ωB97X-D3(BJ) gives gaseous W(HCOO)F5 a dipole moment μ of 2.67 D. scalar-relativistic r2SCAN predicts that an isolated neutral Kr–Pt atom pair (most stable electronic state found, plus sign indicates excess positive charge on the Pt side) has a permanent dipole moment (PDM) at R = 2.4 Å of -1.13 D and a permanent dipole moment (PDM) at R = 2.6 Å of -2.03 D. scalar-relativistic r2SCAN predicts that an isolated neutral Ge–La atom pair (most stable electronic state found, plus sign indicates excess positive charge on the La side) has a permanent dipole moment (PDM) at R = 0.7 Å of 1.18 D, a permanent dipole moment (PDM) at R = 0.8 Å of 1.61 D, a permanent dipole moment (PDM) at R = 0.9 Å of 2.70 D, a permanent dipole moment (PDM) at R = 1 Å of 3.83 D, a permanent dipole moment (PDM) at R = 1.1 Å of 4.73 D and a permanent dipole moment (PDM) at R = 1.2 Å of 5.22 D. ωB97M-V without VV10//ωB97X-D3(BJ) gives gaseous LuCl (name: lutetium monochloride) a μ of 2.73 D. ωB97M-V without VV10//ωB97X-D3(BJ) gives gaseous GaCl3(NCMe) (name: (acetonitrile)trichlorogallium) a μ of 9.53 D. scalar-relativistic r2SCAN gives an isolated neutral O–Rb atom pair (most stable electronic state found, plus sign indicates excess positive charge on the Rb side) a permanent dipole moment (PDM) at R = 1 Å of 1.25 D, a permanent dipole moment (PDM) at R = 1.1 Å of 1.33 D, a permanent dipole moment (PDM) at R = 1.2 Å of 1.25 D, a permanent dipole moment (PDM) at R = 1.3 Å of 1.49 D, a permanent dipole moment (PDM) at R = 1.4 Å of 2.19 D and a permanent dipole moment (PDM) at R = 1.5 Å of 3.06 D. PBE0-D3(BJ) gives gaseous TaH3 (remark: spin-orbit coupling is treated only roughly) an electric dipole moment of 0.13 D, a HOMO level of -5.62 eV, a theoretical HOMO-LUMO energy gap of 2.86 eV, a zero-point energy (ZPE) of 41.8 kJ/mol, a standard molar entropy S°_m(298 K) of 252 J/(mol K) and a harmonic wavenumber of the most intense infrared absorption of 1813 cm^-1. ωB97M-V without VV10//ωB97X-D3(BJ) predicts that gaseous OsCp2 (name: bis(cyclopentadienyl)osmium) has a μ of 0.00 D and a static electronic polarizability (α_xx + α_yy + α_zz)/3 of 19.6 Å3. ωB97X-D3(BJ) gives gaseous Al(NH2NH)Cl2 a dipole moment μ of 4.66 D. PBE0-D3(BJ) gives gaseous ScCl3(OMe2) an electric dipole moment of 6.31 D, a HOMO level of -8.57 eV, a theoretical HOMO-LUMO energy gap of 7.02 eV, a zero-point energy (ZPE) of 225.5 kJ/mol, a standard molar entropy S°_m(298 K) of 450 J/(mol K) and a harmonic wavenumber of the most intense infrared absorption of 454 cm^-1. scalar-relativistic r2SCAN gives an isolated pair of neutral Li and Au atoms (lowest electronic state found, positive if the Au end is positive) a permanent dipole moment (PDM) at R = 0.9 Å of -4.72 D, a permanent dipole moment (PDM) at R = 1 Å of -5.30 D, a permanent dipole moment (PDM) at R = 1.1 Å of -4.93 D, a permanent dipole moment (PDM) at R = 1.2 Å of -4.41 D, a permanent dipole moment (PDM) at R = 1.3 Å of -4.10 D and a permanent dipole moment (PDM) at R = 1.4 Å of -3.97 D. ωB97M-V without VV10//ωB97X-D3(BJ) gives gaseous SiCl2(OH2) (name: aquadichlorosilicon) a μ of 3.13 D.